1. monoclinic Na4GaCl5 (space group No. 12), (001) in-plane biaxial strain of +1%: DFT-HSE06 theoretical smallest direct gap 4.917 eV, energy relative to the unstrained cell 0.442 meV/atom, mean in-plane stress, positive in tension 0.438 GPa
2. triclinic C8H6I4 (space group No. 2), under 1.5 GPa pressure: TASK theoretical smallest direct gap 3.006 eV
3. orthorhombic ordered TiCl1.5Br1.5 (space group No. 38), (010) in-plane biaxial strain of +1.5%: DFT (LDA) (remark: doubtful: the gap is so narrow that the bands may be crossed or inverted) theoretical smallest direct gap 0.093 eV
4. monoclinic CuGaTe2 (space group No. 6), (001) in-plane biaxial strain of +0.8%: r²SCAN+D3(BJ) (remark: doubtful: the gap is so narrow that the bands may be crossed or inverted) theoretical smallest direct gap 0.465 eV; vs experiment: unstrained CuGaTe2 (chalcopyrite, I-42d): band gap = 1.2 eV (300 K)
5. wurtzite-stannite Ag2HgSnSe4, +3% [010] uniaxial strain, lateral dimensions fixed: DFT-HSE06 theoretical smallest direct gap 0.441 eV
6. rhombohedral InAlS3 (space group No. 161), (0001) in-plane biaxial strain of +1%: GW (G0W0@PBE) theoretical smallest direct gap 2.589 eV
7. hcp Ar (space group P63/mmc): RS-DDH theoretical smallest direct gap 14.12 eV; vs experiment: Ar (fcc, Fm-3m): band gap = 14.2 eV
8. monoclinic CaCdAs (space group No. 12): DFT-HSE06 theoretical smallest direct gap 1.740 eV, shear modulus (Hill average) 26.08 GPa, Young's modulus (Hill average) 66.17 GPa, Poisson's ratio (Hill average) 0.269, longitudinal speed of sound in a polycrystal 4.125 km/s, transverse speed of sound in a polycrystal 2.321 km/s